tetragonal NbCr7 (I4/mmm) | PBEsol+SOC | density of states within about 0.2 eV of the Fermi energy: 0.671 states/eV per atom
trigonal Cu2HfP2 (P-3m1), pressurized to 2 GPa | PBEsol | density of states within about 0.2 eV of the Fermi energy: 0.129 states/eV per atom
D022 TaNi3 | LAK | density of states within about 0.2 eV of the Fermi energy: 0.388 states/eV per atom | avg. Fermi velocity v_F: 4.317 10⁵ m/s
B2 VRu (Pm-3m), +3% uniaxial strain along [111] | HISS | density of states within about 0.2 eV of the Fermi energy: 0.911 states/eV per atom | avg. Fermi velocity v_F: 4.943 10⁵ m/s | elastic strain energy: -8.513 meV/atom | axial stress under uniaxial loading (tensile positive): 0.654 GPa